Simulation summary

With r2SCAN+rVV10, we obtain for an N atom (bonded to 2 C and Si, and to Hf of the surface) of intact adsorbed SiMe2(NMe2)2 on (001) facet of monoclinic-phase HfO2, fluorinated to 7.6 bridging F per nm² (surface concentration Γ = 0.95 nm⁻²) (remark: one of several forms of this termination; the surface is metastable, as it has a lower form) a nitrogen–carbon bond length of 1.49 Å, a nitrogen–silicon bond length of 1.85 Å, an adsorbate–surface N–Hf bond length of 2.50 Å and a height relative to the topmost heavy atom of the surface before adsorption of 1.5 Å.

Calculations on an N atom (in C6H19N3OTa; bonded to 2 C and Ta; one of 2 alike) of the adsorbed product of the step O-Ta(NMe2)4* + H2O → O-Ta(NMe2)3(OH)* + HNMe2 (earlier: Ta(NMe2)5 binds at O-H and loses NMe2 as HNMe2) on non-crystalline InGaZnO4 carrying 6.9 OH per nm² of surface (surface concentration Γ = 0.86 nm⁻²) with r2SCAN+rVV10 (remark: one small patch, and a learned potential made the glass; the surface is metastable, as it has a lower form; the product may have lower forms) yield a nitrogen–carbon bond length of 1.45 Å, a nitrogen–tantalum bond length of 2.00 Å and a height relative to the topmost heavy atom of the surface before adsorption of 1.4 Å.

Calculations on an N atom (bonded to 2 C and Ta; one of 4 alike) of intact adsorbed Ta(NMe2)5 on F-terminated Si(100)-(2×1) (one F per dimer atom) (surface concentration Γ = 0.85 nm⁻²) with r2SCAN+rVV10 (remark: at best metastable, as a reacted form is lower) yield a nitrogen–carbon bond length of 1.46 Å, a nitrogen–tantalum bond length of 2.04 Å and a height relative to the topmost heavy atom of the surface before adsorption of 2.5 Å.

With r2SCAN+rVV10, we obtain for an N atom (bonded to 2 C and Si) of intact adsorbed SiH3(NiPr2) on bare β-Si3N4(0001) (coverage 0.67 per nm²) (remark: the surface is metastable, as it has a lower form; at best metastable, as a reacted form is lower) a nitrogen–carbon bond length of 1.48 Å, a nitrogen–silicon bond length of 1.70 Å and a height relative to the topmost heavy atom of the surface before adsorption of 2.5 Å.